Calculated properties

PET-OMat-S (machine-learned potential) gives antimony at the sulfur position (site 3 of 3) in Hg5ZnS3Se3 (P3m1, trigonal) (on 1 of 9 sublattice sites) a substitution energy of 1.48 eV.

HSE06 gives indium at the palladium position (13-fold site) in La2Rh2Pd4B (P4/mmm, tetragonal) (on 1 of 16 sublattice sites) a substitution energy of 1.08 eV.